Task: estimate the DFT (PBE) result for Sb substituting for Mg in MgGaAlO4 (space group Imma) (1 in 4).
Answer: calculated maximum bandgap in the neighbourhood of the Fermi energy 1.318 eV and calculated highest occupied to lowest unoccupied eigenvalue gap 0.000 eV

Q: What does r²SCAN+D4 give for the (100) In₃P₂As surface (space group No. 44) (8.4 Å thick)?
A: The calculated band gap is 1.46 eV.

Task: estimate the optB86b-vdW result for the (11-20) surface of AgTaO3 (space group R-3c) (11.0 Å film).
Answer: E_vac − E_VBM 5.83 eV

Task: estimate the DFT (PBEsol) result for the (001) MoW₂ surface (space group No. 139) (18.9 Å thick).
Answer: E_surf 4.35 J/m2

Task: estimate the DFT (PBEsol) result for a neutral N vacancy in HfZrN2 (space group P-6m2) (36-atom cell).
Answer: electronic density of states near the Fermi level (within about 0.4 eV) 0.277 states/eV per atom

Q: What does DFT (PBEsol) give for a (101̄0)-oriented film of Mo₂Nb (t_film ≈ 12 Å, surface ∥ parent {211}_cubic)?
A: The lattice parameter a is 2.768 Å, the b is 4.468 Å, the nearest-neighbor distance averaged over all atoms is 2.614 Å and the vertical height h between the lowest and highest atoms is 9.927 Å.

Q: What does HSE06@PBE give for the (100) surface of AlTaO4 (space group C2/m) (17.4 Å film)?
A: The calculated lowest direct band-gap energy E_dir is 5.851 eV.

Q: What does PW91 give for the (100) surface of BaSrRuO4 (space group I4mm) (5.8 Å film)?
A: The work function φ is 2.85 eV.

Task: estimate the hybrid DFT (HSE06) result for ScSb₃Se₂Te₄ (space group No. 8).
Answer: calculated maximum bandgap in the neighbourhood of the Fermi energy 0.572 eV and calculated highest occupied to lowest unoccupied eigenvalue gap 0.572 eV

Task: estimate the SevenNet-0 (machine-learned potential) result for a neutral niobium vacancy (site 1 of 2) in ordered Hf₁.₅Zr₀.₅NbN₃ (space group No. 156) (36-atom supercell, elemental reference states).
Answer: energy of formation 0.81 eV

Q: What does DFT-LDA give for the (110) NiPdFeMn surface (space group No. 25) (6.4 Å thick) (remark: doubtful: it includes the strain energy of another functional's geometry)?
A: The E_surf is 2.34 J/m2.

Q: What does PBE+D3(BJ) give for scandium on the niobium site in Mo₃NbSe₈ (space group No. 187) (substitution level 1/4)?
A: The lattice parameter a is 3.325 Å, the unit cell dimension c is 25.36 Å, the average nearest-neighbor distance at the 6-coordinate dopant site is 2.619 Å and the volume change per atom is 0.874 %.

Task: estimate the DFT (r2SCAN) result for the (110) Cu₂HfSc surface (space group No. 123) (9.0 Å thick).
Answer: work function φ 3.85 eV

Task: estimate the DFT (r2SCAN) result for aluminum on the tin site (site 2 of 2) in ordered Sn₀.₂Si₀.₃Ge₀.₅ (space group No. 8) (substitution level 1/6).
Answer: electronic density of states near the Fermi level (within about 0.4 eV) 0.091 states/eV per atom

Q: What does PET-OMat-S (machine-learned potential) give for a neutral hafnium vacancy (14-fold site) in NiHf₆Sb₂ (space group No. 157) (27-atom supercell, elemental reference states)?
A: The energy of formation is 2.48 eV.

Q: What does DFT (PBEsol) give for the (001) Fe₂MoB₄ surface (space group No. 71) (18.8 Å thick)?
A: The nearest-neighbor distance averaged over all atoms is 1.932 Å, the height difference between the highest and lowest nuclei in the film is 17.05 Å and the minimum interatomic distance is 1.776 Å.

Q: What does DFT (PBE) give for an ultrathin sheet of ordered Sn₀.₇₅Ge₀.₂₅S?
A: The E_mix (reference: GeS and SnS sheets of the same type) is 2.689 meV per atom.

Q: What does MACE-MPA-0 (machine-learned potential) give for In₂CO (space group No. 156)?
A: The E_f is -0.17 eV atom⁻¹.

Task: estimate the DFT (PBEsol) result for In substituting for Ga (site 2 of 2) in ScGa2AlO6 (space group R3) (1 in 8).
Answer: lattice parameter a 5.076 Å, unit cell dimension c 13.52 Å, average nearest-neighbor distance at the 6-coordinate dopant site 2.142 Å and volume change per atom 2.179 %

Task: estimate the DFT (PBEsol) result for an ultrathin sheet of ordered ScSbSeS₀.₅Te₁.₅.
Answer: nearest-neighbor distance averaged over all atoms 2.710 Å, vertical height h between the lowest and highest atoms 6.894 Å, lattice parameter a 7.909 Å, b 14.18 Å, mean separation ⟨d⟩ between selenium and its 3 closest neighbors 2.726 Å and mean separation ⟨d⟩ between sulfur and its 3 closest neighbors 2.600 Å

Q: What does DFT (PBEsol) give for the (001) Nb₃CN₂ surface (space group No. 71) (4.7 Å thick)?
A: The E_surf is 2.27 J/m2.

Q: What does DFT-LDA give for an ultrathin sheet of ordered W₀.₅Mo₀.₅Se₂ (space group No. 12) (2-layer)?
A: The E_vac − E_VBM is 5.26 eV.

Task: estimate the DFT (PBE) result for the (100) surface of KMnP (space group P4/nmm) (5.7 Å film) (remark: not the ground state).
Answer: nearest-neighbor distance averaged over all atoms 2.586 Å, height difference between the highest and lowest nuclei in the film 4.439 Å and minimum interatomic distance 2.217 Å

Q: What does DFT (r2SCAN) give for a neutral silicon vacancy (site 5 of 6) in CSi₃ (space group No. 156) (Si-rich chemical potentials, 32 atoms per supercell, biaxial ε∥ = -0.5% in (0001)) (remark: doubtful: it includes the strain energy of another functional's geometry)?
A: The energy of formation is 0.19 eV.